Calculated properties

We ran r2SCAN+SOC on La₂AgBi (space group P4/mmm) and found that its density of states within about 0.4 eV of the Fermi energy is 0.850 states/eV per atom.
When neutral antisite palladium on the aluminum sublattice in NbPd₅Al (space group P4/mmm) (supercell size: 28 atoms) is calculated with PBEsol, the density of states within about 0.4 eV of the Fermi energy is 0.292 states/eV per atom.
When tin on the gallium site in LaCu₂GaGe (space group I4mm) (1 in every 5 substituted) is calculated with SG4, the density of states within about 0.4 eV of the Fermi energy is 0.366 states/eV per atom.
When neutral interstitial boron in Zr₃IrN (space group Cmcm) (supercell size: 30 atoms) is calculated with MS0, the density of states within about 0.4 eV of the Fermi energy is 0.567 states/eV per atom.
When a neutral missing tantalum atom in TiHfTaSe₆ (space group P1) (supercell size: 36 atoms) is calculated with rVV10, the density of states within about 0.4 eV of the Fermi energy is 0.298 states/eV per atom.
When neutral interstitial indium in RuIn₂ (space group P4/mmm) (supercell size: 24 atoms) is calculated with AM05, the density of states within about 0.4 eV of the Fermi energy is 0.547 states/eV per atom.
When a neutral missing nickel atom in MnNi₂Zn (space group Fm3̄m) (supercell size: 32 atoms) is calculated with SOGGA, the density of states within about 0.4 eV of the Fermi energy is 0.583 states/eV per atom, the spin polarization near EF is -17.48 %, the M_tot per cell is 34.11 μB and the maximum spin magnetic moment on a single atom is 3.462 μB.
We ran optPBE-vdW on Ge substituting for W in hP12-WB2 (space group P63/mmc) (1 in 16) and found that its density of states within about 0.4 eV of the Fermi energy is 0.308 states/eV per atom.
We ran vdW-DF3-opt2 on neutral interstitial tellurium in AuAsTe₄ (space group C2/m) (supercell size: 36 atoms) and found that its density of states within about 0.4 eV of the Fermi energy is 0.508 states/eV per atom.
When neutral antisite tin on the silver sublattice (next to 4 Ag, 4 Au and 4 Sn) in Au₃Ag₄Sn₂ (space group C2/m) (supercell size: 36 atoms) is calculated with PBEsol, the density of states within about 0.4 eV of the Fermi energy is 0.306 states/eV per atom.
When Au₃Sn₃BiSb₂ (space group P1) is calculated with vdW-DF2, the density of states within about 0.4 eV of the Fermi energy is 0.458 states/eV per atom.
When a neutral missing carbon atom (site 2 of 6) in Hf₂Ta₃VC₆ (space group P3m1) (supercell size: 48 atoms) is calculated with PBEsol, the density of states within about 0.4 eV of the Fermi energy is 0.322 states/eV per atom.
We ran PBEsol on Mg3Zr2Ga3 (space group Pmmm) and found that its density of states within about 0.4 eV of the Fermi energy is 0.352 states/eV per atom.
When NbWCo4 (space group P-3m1) is calculated with OFR2, the density of states within about 0.4 eV of the Fermi energy is 1.494 states/eV per atom.
When lead on the hafnium site in ScHfN₂ (space group P4/mmm) (1 in every 8 substituted) is calculated with HSE06, the density of states within about 0.4 eV of the Fermi energy is 0.152 states/eV per atom.
We ran LDA on Tl substituting for In in Mg9InSn2 (space group P4/mmm) (1 in 4) and found that its density of states within about 0.4 eV of the Fermi energy is 0.361 states/eV per atom.
We ran r2SCAN-L on Ti substituting for Y in YWO4 (space group C2/c) (1 in 4) and found that its density of states within about 0.4 eV of the Fermi energy is 0.225 states/eV per atom, its spin polarization near EF is 46.91 %, its M_tot per cell is 3 μB and its maximum spin magnetic moment on a single atom is 0.984 μB.
When ScRuGa₅ (space group P4/mmm) is calculated with v2-sregTM, the density of states within about 0.4 eV of the Fermi energy is 0.372 states/eV per atom.
When a neutral missing tantalum atom in ordered TaW₂.₅Mo₀.₅ (space group Pbam) (supercell size: 32 atoms) is calculated with HSE06, the density of states within about 0.4 eV of the Fermi energy is 0.428 states/eV per atom.
When neutral antisite calcium on the palladium sublattice (site 2 of 3) in Ca₂Pd₄CuAs₃ (space group P4̄m2) (supercell size: 30 atoms) is calculated with r2SCAN, the density of states within about 0.4 eV of the Fermi energy is 0.379 states/eV per atom.
When copper on the silicon site in Zr₂Si (space group I4/mcm) (1 in every 8 substituted) is calculated with r2SCAN, the density of states within about 0.4 eV of the Fermi energy is 0.675 states/eV per atom.
When Ta substituting for Zr in CaZr2Pd9 (space group P4/mmm) (1 in 4) is calculated with r2SCAN, the density of states within about 0.4 eV of the Fermi energy is 0.265 states/eV per atom.
When a neutral Ta vacancy (next to 2 Ir and 6 Mo) in Ta4Mo3Ir (space group Pmmm) (32-atom cell) is calculated with BLYP, the density of states within about 0.4 eV of the Fermi energy is 0.690 states/eV per atom.
When HfCo₂NiSi₅ (space group P3m1) is calculated with HSE06, the density of states within about 0.4 eV of the Fermi energy is 0.268 states/eV per atom.